Simulation summary

| crystal | space group | system | method | density of states N(E) averaged over approximately EF ± 0.4 eV [states/eV per atom] | spin polarisation in the vicinity of the Fermi level [%] | net spin magnetic moment per cell [μ_B] | largest local magnetic moment (spin contribution) [μ_B] |
|---|---|---|---|---|---|---|---|
| Ni-Fe compound NiFe | No. 166 | aluminum dopant on a nickel site, 1/16 substitution | PBEsol | 1.089 | -36.49 | 47.65 | 2.410 |